crystal & symmetry & method & result \\
\hline
CaFe3O(PO4)3 & P21/m & r2SCAN+U & mean Bader basin volume (Ca) 12.4 Å³; mean Bader basin volume (Fe) 8.1 Å³; mean Bader basin volume (P) 2.8 Å³; mean Bader basin volume (O) 15.0 Å³ \\
Ta$_3$Pd$_2$Pt$_2$ & Cmmm & r²SCAN & mean Bader basin volume (Ta) 13.8 Å³; mean Bader basin volume (Pd) 16.4 Å³; mean Bader basin volume (Pt) 18.9 Å³ \\
Tutton's salt Rb$_2$Ni(SO$_4$)$_2$·6H$_2$O & - & r2SCAN+U & mean Bader basin volume (Rb) 26.9 Å³; mean Bader basin volume (Ni) 9.0 Å³; mean Bader basin volume (H) 1.7 Å³; mean Bader basin volume (S) 3.6 Å³; mean Bader basin volume (O) 17.3 Å³ \\
Cs$_2$PuO$_2$Cl$_4$ & C2/m & r2SCAN+U & mean Bader basin volume (Cs) 38.7 Å³; mean Bader basin volume (Pu) 15.8 Å³; mean Bader basin volume (O) 19.6 Å³; mean Bader basin volume (Cl) 34.2 Å³ \\